At the DD-r2SCAN level, Ni in an interstitial position in α-alumina (R-3c, No. 167) (net spin moment: 2 μB for charge +2, 1 μB for charge +1) (remark: such values missed their lab check) shows a vertical emission energy if radiative (electron capture at charge +2) of 2.53 eV, a vertical photoionization energy (electron release from charge +1) of 5.71 eV, a vertical emission energy if radiative (hole capture at charge +1) of 4.44 eV and a vertical photoionization energy (hole release from charge +2) of 7.62 eV.

According to DD-r2SCAN, a complex of a substitutional S atom and a substitutional Se atom in silicon (Si) (net spin moment: 1 μB for charge +1, 0 μB for charge 0) (remark: depends on the cell's size; such values missed their lab check) has a vertical emission energy if radiative (electron capture at charge +1) of 0.16 eV, a vertical photoionization energy (electron release from charge 0) of 0.19 eV, a vertical emission energy if radiative (hole capture at charge 0) of 0.95 eV and a vertical photoionization energy (hole release from charge +1) of 0.99 eV.

According to DD-r2SCAN, a complex of a N substitutional on O and an O-site vacancy in beta-gallium oxide (C2/m, No. 12) (O sites: CN = 4 to Ga, d_avg = 2.01 Å, and CN = 4 to Ga, d_avg = 2.01 Å, M = 1 μB (q = +2), 0 μB (q = +1), metastable at q = +2) (remark: such values missed their lab check) has a vertical emission energy if radiative (electron capture at charge +2) of 1.98 eV and a vertical photoionization energy (electron release from charge +1) of 5.19 eV.

According to DFT (r2SCAN), a complex of a Ti substitutional on Hf and H in an interstitial position in monoclinic hafnium oxide (net spin moment: 0 μB for charge -1, 1 μB for charge -2, metastable defect configuration for charge -1) (remark: one charge is never the lowest (negative U); the pair isn't bound at some charges; such energies were too low in their lab check) has a vertical emission energy if radiative (electron capture at charge -1) of 0.16 eV and a vertical photoionization energy (electron release from charge -2) of 2.02 eV.